Computed values

According to r2SCAN, the (100) surface of LiBeP in P4/nmm (ending in half a plane of LiBeP over LiBeP, from the bulk band edges) has an ionization energy of 4.55 eV. According to r2SCAN, the (110) surface plane of In$_2$MgF$_4$ in C2/c (top layer In, then F, from the bulk band edges) has an ionization energy of 4.17 eV.